First-principles data

r²SCAN+rVV10 predicts that the β-Zr₂N₂S (101̄0) surface has a surface energy of 1.48 J/m².

DFT (r2SCAN) predicts that Sc₃Rh₄Cu in R3̄m has a phonon-limited resistivity at 300 K along the best direction in r2SCAN, with any correction for spin-orbit coupling of 11.26 μΩ cm.

r²SCAN+rVV10 gives LiNbO3-type ZnTiO3 in R3c a volume of 10.2 Å³ per atom.

r²SCAN+rVV10 predicts that CaHg₂Se₂S in Cmc2₁ has a shear modulus of 7 GPa and a Young's modulus of 20 GPa.

DFT (r2SCAN) gives La₃Ni₄Ge₄ in Immm a net magnetic moment of 0.00 μB per atom.

r²SCAN+DMFT at 600 K with a fixed double counting, paramagnetic, with an assumed rate for phonons gives TiVFe6 in P4/mmm (double counting: fixed, bands: r2scan, kelvin: 600) a resistivity at 600 K by DMFT of 99 μΩ cm and a paramagnet's Seebeck coefficient at 600 K by DMFT of 9 μV/K.

r²SCAN+rVV10 gives Sc₂BiP in P6₃/mmc a volume of 22.4 Å³ per atom.

DFT (r2SCAN) predicts that Ti₂Nb₃Mo₄ in I4/mmm has a density of 8.52 g/cm³, an energy above competing phases of 48 meV/atom, a cohesive energy of 5.76 eV/atom and a states at Fermi level of 1.22 per eV per atom.